GGA-PBEsol gives trigonal ordered Cd₀.₇₅Zn₀.₂₅S₀.₇₅Te₀.₂₅ (space group P3m1) ((0001) biaxial strain, ε = +1.5%) an energy difference ΔE with respect to the unstrained lattice of 3.063 meV per atom and a mean in-plane normal stress in the tension-positive convention of 1.267 GPa. WC gives orthorhombic ordered BaMgSi₀.₅Ge₀.₅ (space group Pmc2₁) an average volume per atom of 27.5 Å³ per atom. optPBE-vdW predicts that monoclinic SnHfGe₂O₇ (space group C2) has an average volume per atom of 14.1 Å³ per atom. HSE gives cubic Ba₂InPO₆ (space group Fm-3m) ((001) biaxial strain, ε = +1.5%) an average volume per atom of 12.4 Å³ per atom. r²SCAN predicts that monoclinic Rh₅Pb (space group P2/m) has an average volume per atom of 15.1 Å³ per atom. r²SCAN+D3(BJ) predicts that SrAlInSnO6 (space group R3) has a calculated bandgap energy of 3.50 eV. HSEsol predicts that V8Ir (space group I4/mmm) has a calculated bandgap energy of 0.00 eV. revTPSS predicts that CaLaPdAg (space group F-43m) has an average volume per atom of 24.1 Å³ per atom. MACE-MPA-0 (machine-learned potential) gives cubic Rh₃Zn (space group Pm-3m) an average volume per atom of 14.2 Å³ per atom. HISS+SOC predicts that HfAgPtZn (space group I-4m2) has an average volume per atom of 16.7 Å³ per atom. HSE predicts that monoclinic Rh₂SbAsSe₂ (space group P2₁) has a Sb–neighbour distance averaged over the 4 closest atoms of 2.564 angstrom and an As–neighbour distance averaged over the 4 closest atoms of 2.482 angstrom. r²SCAN predicts that Cu3Au-type MnNi₃ ((001) biaxial strain, ε = +1.6%) has a mass per unit volume of 8.473 g/cm³, an average distance from each atom to its closest neighbor of 2.507 angstrom, a shortest Ni–neighbor distance in the first coordination shell of 2.507 angstrom, a largest Ni–ligand distance in the first coordination shell of 2.549 angstrom and a perpendicular strain ε⊥ along the (001) normal of -1.800 %.